Calculated properties

MS2 gives a sheet of Al3In2GaSe6 (remark: doubtful: it includes the strain energy of another functional's geometry) a ΔE_mix vs. isostructural 2D In5GaSe6 and 2D Al5GaSe6 of -3.146 meV per atom.
PBE+D3(BJ) gives an ultrathin sheet of Al4 Ga1 In1 Se6 (remark: doubtful: it includes the strain energy of another functional's geometry) a ΔE_mix vs. isostructural 2D In5GaSe6 and 2D Al5GaSe6 of -3.801 meV per atom.